Calculated properties

| compound | space group | system | theory | remark | result |
|---|---|---|---|---|---|
| Hf2Si2PI | P4mm | neutral silicon-on-phosphorus antisite (Si_P), periodic cell with 24 atoms | DFT-PBE | - | DOS near E_F (about ±0.4 eV) 0.290 states/eV per atom |
| Co3S4 | I41/amd | Zn substituting for Co (4-fold site), 1 in 12 | DFT-PBEsol | - | DOS near E_F (about ±0.4 eV) 0.639 states/eV per atom; total magnetization of the cell 0.005 μ_B; largest atomic spin magnetic moment 0.002 μ_B |
| GaCa | Cmcm | - | DFT-PBEsol | - | DOS near E_F (about ±0.4 eV) 0.503 states/eV per atom |
| GaIn2Sb3 | P3m1 | - | PBE+D3 | doubtful | DOS near E_F (about ±0.4 eV) 0.051 states/eV per atom |
| Mo6GaSb | Pm-3 | neutral Sb vacancy, 32-atom cell | PW91 | - | DOS near E_F (about ±0.4 eV) 0.543 states/eV per atom |
| MoSTe | P3m1 | - | PBE+D3(BJ) | - | DOS near E_F (about ±0.4 eV) 0.114 states/eV per atom |
| PbSiGe2 | P-4m2 | - | DFT (LDA) | - | DOS near E_F (about ±0.4 eV) 0.130 states/eV per atom; Γ-point frequency of the computational cell's topmost phonon branch 353.6 cm^-1; mixing enthalpy with respect to F-43m SiGe and F-43m PbGe 71.76 meV per atom |
| MoWNb | P3m1 | substitutional silver impurity at the molybdenum site (Ag_Mo), with 16.7% silver | DFT-PBEsol | - | DOS near E_F (about ±0.4 eV) 0.662 states/eV per atom |
| CdNi2O4 | I41/a | substitutional lithium impurity at the cadmium site (Li_Cd), 1 of 4 replaced | DFT-PBE | - | DOS near E_F (about ±0.4 eV) 0.367 states/eV per atom; spin polarization near E_F 72.33 %; total magnetization of the cell 7.006 μ_B; largest atomic spin magnetic moment 0.682 μ_B |
| NbNiAl2 | I-4m2 | Si substituting for Al (site 2 of 2), 1 in 18 | DFT-PBE | - | DOS near E_F (about ±0.4 eV) 0.809 states/eV per atom |
| HfTiMo2Si4 | Pmm2 | Ge substituting for Si (next to 2 Hf, 3 Mo, 6 Si and 1 Ti), 25% Ge | TPSS | - | DOS near E_F (about ±0.4 eV) 0.563 states/eV per atom |
| WReS3Te | P21/m | Se substituting for S (site 3 of 3), 1 in 12 | optB88-vdW | - | DOS near E_F (about ±0.4 eV) 0.384 states/eV per atom |